Crystal	Symmetry	Case	Theory	Result
Na2WO4	Fd-3m	-	r²SCAN+rVV10	total magnetic moment per atom 0.00 Bohr magnetons per atom
Gd3(BO3)2F3	C2/c	-	r²SCAN+U, at the ground state's structure	estimated depth of the Ce³⁺ 5d level below the conduction band edge 0.73 eV
MgZn2S3	Cmc2_1	-	DFT-HSE06	total magnetic moment per atom 0.00 Bohr magnetons per atom
Sr2Au2Bi	Cmmm	-	r²SCAN+rVV10	volume 27.9 A^3/atom
AgIn3As2Te2	P-4m2	-	HSE06 with spin-orbit coupling	HSE06 direct–fundamental gap difference including SOC 0.00 eV; Eg(HSE06) − Eg(HSE06+SOC) 0.17 eV
Nd5Te7	C2/m	-	DFT-r2SCAN	volume 35.2 A^3/atom
Ca2Zn3Ga	Cm	(11-2) slab	DFT-r2SCAN	surface energy σ 0.91 J m⁻²
Cs4KBi4	C2/m	-	r²SCAN+rVV10	crystal density 5.23 g/cm3; energy relative to competing phases 22 meV/atom; cohesive energy 2.10 eV per atom; electronic density of states at the Fermi level N(EF) 0.26 per eV per atom